Calculated properties

crystal	symmetry	system	method	remark	result
C on O's site with added H near the interface of amorphous SiO2 on amorphous InGaZnO4 (model 2)	-	6.6 Å into the amorphous InGaZnO4 from interface 1	HISS	one site in one model; one charge is only metastable; the glass itself may hold the carrier; the passivant doesn't stay bonded at the defect; a nearby site is lower; a lower state of another sort isn't counted; includes a wider rearrangement of the stack; an unsure charge correction; its depth differs with its charge; the same calculation in HSE06 missed its lab check	(+7/+5) charge transition level above the VBM of amorphous InGaZnO<sub>4</sub> 3.75 eV
amorphous Ga-Zn oxide (Ga:Zn = 1:1)	-	O atom (bonded to 1 Ga and 3 Zn; 3.66 Å from the defect) at interstitial H (charge +1; as a hydroxyl; nearest metals Ga at 2.4 Å, Zn at 2.4 Å, Ga at 2.7 Å, Ga at 2.7 Å and Zn at 2.9 Å)	r²SCAN	not checked against measurements; a learned potential made the glass; includes a lasting rearrangement of the glass; without the cell's charged background, about 0.2 eV higher per unit of positive charge; with the core hole its sign may differ	initial-state contribution to the O 1s binding energy shift from the average over O atoms in the defect-free film 0.27 eV; defect-induced initial-state shift in the O 1s binding energy of the same atom 0.03 eV
abstraction reaction AlH(CH<sub>3</sub>)<sub>2</sub> + F → AlH(CH<sub>2</sub>)(CH<sub>3</sub>) + HF in the gas phase	-	-	PBE0-D3(BJ)//ωB97X-D3(BJ)	the same calculation in ωB97M-V missed its lab check on activation energies; the saddle lies below the separated products	enthalpic barrier at 298 K from infinitely separated reactants along the doublet reaction path -189.9 kJ mol⁻¹
amorphous In-Zn oxide (In:Zn = 1:1)	-	O atom (bonded to 1 In and 3 Zn; 3.10 Å from the defect) at interstitial H (charge +1; as a hydroxyl; nearest metals Zn at 2.5 Å, Zn at 2.5 Å, In at 2.6 Å, Zn at 2.9 Å and Zn at 2.9 Å)	LAK on r2SCAN geometries	such values missed their lab check; a learned potential made the glass	electric quadrupole coupling constant C_Q of the O-17 nucleus 2.90 MHz
cleavage of the Si–O bond in Si(OH)<sub>3</sub>-OH by aqueous HF<sub>2</sub>⁻	-	plus 6 explicit H2O, etchant conc. 1 M, proceeding associatively	ωB97M-V/SMD//B3LYP-D4	this method missed its lab check	ΔE<sub>elec</sub> of the reactant complex vs. separated reactants -41.6 kJ mol⁻¹; electronic energy of the first transition state (Si-F bond formation) relative to the separated reactants -15.4 kJ mol⁻¹; electronic energy of formation of the first intermediate (adduct) from the isolated reactants -29.3 kJ mol⁻¹; ΔE(TS2, H transfer) relative to separated reactants -27.0 kJ mol⁻¹; electronic energy of the second reaction intermediate (adduct) measured from the reactants at infinite separation -53.8 kJ mol⁻¹; relative electronic energy of TS3 (Si-O scission, separated reactants set to zero) -43.5 kJ mol⁻¹
reaction Ru(CH2CHCH2)2(cod)* → Ru(cyclo[CCH2CH2CHCHCH2CH2CH])(CH2CHCH2)2* + H* on Ru(0001) precovered with 1.9 CH2CHCH2 per nm²	-	1.59 nm² cell, cod: 1,5-cyclooctadiene	RPBE//rev-vdW-DF2	the barrier may be too high, as the path starts above the reactants' lowest state; any barrier to entering the layer is left out	transition-state energy referenced to the vapor-phase reactant 3.09 eV
indium aluminum arsenide (In<sub>3</sub>AlAs<sub>4</sub>)	P-43m	Re atom occupying an Al lattice site, alloy with an ordered atomic arrangement	r2SCAN+rVV10	-	nearest-neighbor Re-As distance (charge state +2) 2.40 Å; Re dopant offset from the lattice site at q = +2 0.01 Å; nearest-neighbor Re-As distance (charge state +1) 2.40 Å; Re dopant offset from the lattice site at q = +1 0.01 Å; nearest-neighbor Re-As distance (charge state 0) 2.40 Å; Re dopant offset from the lattice site at q = 0 0.01 Å
amorphous In-Ga mixed oxide with a molar In-to-Ga ratio of 2:1	-	Ga atom (bonded to 4 O; 3.62 Å from the defect) at an O vacancy holding one H (charge +1; as H on metal; the missing O was bonded to 4 In; nearest metals In at 2.2 Å, In at 2.2 Å, In at 2.5 Å, In at 2.6 Å and Ga at 3.6 Å)	r²SCAN	not checked against measurements; a learned potential made the glass; without the cell's charged background, about 0.2 eV higher per unit of positive charge; with the core hole its sign may differ	initial-state contribution to the Ga 1s binding energy shift from the average over Ga atoms in the defect-free film 0.32 eV; defect-induced initial-state shift in the Ga 1s binding energy of the same atom 0.10 eV
rutile SnO2	P42/mnm	In on Sn's site, net spin 1 μB at charge 0 and 0 μB at charge -1	HISS	such values missed their lab check	energy released on relaxing charge state 0 from the equilibrium geometry of charge state -1 to its own 1.34 eV; Huang–Rhys factor S for relaxation in charge state 0 from the geometry of charge state -1 43; effective vibrational quantum ħΩ at charge 0 along the generalized coordinate Q between charge states 0 and -1 27 meV; energy released on relaxing charge state -1 from the equilibrium geometry of charge state 0 to its own 1.43 eV; Huang–Rhys factor S for relaxation in charge state -1 from the geometry of charge state 0 42; effective vibrational quantum ħΩ at charge -1 along the generalized coordinate Q between charge states 0 and -1 30 meV
α-cristobalite SiO<sub>2</sub>(101) surface with 4.9 single silanol groups per nm²	-	band of the bend of OH bonded to Si (the higher in wavenumber of 2 such; one mode per cell) at the reacting site after the step O-H* + SiMe3(OEt) → O-SiMe2(OEt)* + CH4, in-plane cell area of 1.6 nm²	rev-vdW-DF2	not checked against measurements; the product may have lower forms	infrared intensity per cell for polarization perpendicular to the surface 3.5 km/mol
amorphous In-Zn mixed oxide with a molar In-to-Zn ratio of 1:2	-	Zn atom (bonded to 4 O; 3.73 Å from the defect) at interstitial H (charge -1; as H on metal; nearest metals Zn at 1.7 Å, Zn at 1.7 Å, Zn at 2.6 Å, Zn at 2.7 Å and Zn at 2.9 Å)	r²SCAN	such values missed their lab check; a learned potential made the glass; usually not the lowest form at this charge; includes a lasting rearrangement of the glass	⁶⁷Zn NQCC (C_Q) -13.3 MHz; asymmetry parameter η of the electric field gradient tensor 0.86
cadmium telluride (CdTe)	F-43m	compressive loading in the [110] direction, uniaxial stress state	r²SCAN	past the first instability in r2SCAN	ε<sub>trans</sub> along [001] at ε<sub>axial</sub> = −12% 7.0 %; ε<sub>trans</sub> along [001] at ε<sub>axial</sub> = −14% 8.0 %; ε<sub>trans</sub> along [001] at ε<sub>axial</sub> = −16% 8.9 %; ε<sub>trans</sub> along [001] at ε<sub>axial</sub> = −18% 9.9 %; ε<sub>trans</sub> along [001] at ε<sub>axial</sub> = −20% 10.8 %; ε<sub>trans</sub> along [001] at ε<sub>axial</sub> = −22% 11.8 %